According to HSE06, tetragonal YScRhPt (P4mm) has a DOS within ~0.4 eV of E_F of 0.437 states/eV per atom.